At the rev-vdW-DF2 level, the band of the O-H stretch of hydrogen-bonded OH bonded to Si (the lower in wavenumber of 2 such; one mode per cell) at the reacting site after the step Hf-O-H* + SiCl4 → Hf-O-SiCl3* + HCl (earlier: HfCl4 binds at O-H and loses Cl as HCl, then H2O replaces the grafted group's Cl with OH, releasing HCl (three times)) on α-cristobalite SiO2(101) with a single-silanol density of 4.9 nm⁻² (1.6 nm² cell) (remark: such values missed their lab check in r2SCAN+rVV10; the product may have lower forms) shows a harmonic wavenumber of 3302 cm⁻¹. According to LAK on r2SCAN geometries, an O atom (bonded to 1 In, 1 Ga and 1 Zn; 1.97 Å from the defect) at interstitial H (charge -1; as a hydroxyl; nearest metals In at 2.6 Å, Zn at 2.7 Å, In at 2.7 Å, Ga at 3.0 Å and Ga at 3.1 Å) in low-density amorphous InGaZnO4 (4.75 g/cm³) (remark: such values missed their lab check; a learned potential made the glass; metals trap two of the electrons, and in HSE06 such forms are almost never as stable as charge +1) has a ¹⁷O NMR quadrupolar coupling parameter C_Q of 4.59 MHz. At the rev-vdW-DF2//r2SCAN+rVV10 level, HfCl4 adsorbed on a full inhibitor layer of 1,3-dimethylimidazol-2-ylidene (bound by IMe → C5H7N2* + ½ H2; 3.8 per nm²), less one molecule per cell, on clean Ru(0001) (1.57 nm² cell) (remark: not checked against measurements) shows an adsorption energy of the intact molecule, negative when bound of -1.00 eV. According to RPBE-D3//r2SCAN+rVV10, NH/a-HfO2 with 6.7 surface OH groups per nm² (coverage 0.84 per nm², intact) (remark: not checked against measurements; one small patch, and a learned potential made the glass; a bond of the surface opens) has a binding energy to the surface (negative if bound) of -1.99 eV. According to transition-state theory on HSE06//r2SCAN+rVV10 with r2SCAN+rVV10's prefactor, a single Mo adatom on Si(111), with one Cl on each top Si atom (remark: the same calculation in r2SCAN+rVV10 missed its lab check on barriers; it has partly or wholly broken a bond of the surface; assumes that the spin changes freely along the path) has a k_hop per path along the easiest direction (T = 25 °C) of 54 s⁻¹, a k_hop per path along the easiest direction (T = 100 °C) of 9600 s⁻¹, a k_hop per path along the easiest direction (T = 250 °C) of 3.5e+06 s⁻¹ and a k_hop per path along the easiest direction (T = 400 °C) of 9.4e+07 s⁻¹. At the rev-vdW-DF2 level, the Mo(111) surface reaction step Al(CH3)2(s) + MoO2Br2(s) → Al(CH3)2Br(s) + MoO2Br(s), with (s) denoting an adsorbed surface species (remark: this method missed its lab check; the barrier may be too low, as DFT didn't follow the whole path) shows a ΔE‡ from the separately adsorbed reactants of 0.58 eV.